First-principles data

Q: What does DFT (r2SCAN) give for a Pt atom occupying a Ga lattice site (PtGa) in indium gallium zinc oxide (space group P2/m, no. 10) (no cation disorder, lowest-energy defect geometry at each charge) (remark: not checked against measurements)?
A: The defect relaxation volume in charge state +1 at E<sub>F</sub> = E<sub>VBM</sub> is 7.4 Å^3, the ΔV<sub>rel</sub> (q = +1, E<sub>F</sub> = E<sub>C</sub>) is 10.6 Å^3, the dE_f/dε_∥ ((001) biaxial strain, tension positive, charge state +1, E<sub>F</sub> = E<sub>VBM</sub>) is -26 meV/% and the linear coefficient of E<sub>f</sub>(ε) for uniaxial stress in the [100] direction, ε > 0 in tension, charge state +1, ε<sub>F</sub> at the VBM is 53 meV/%.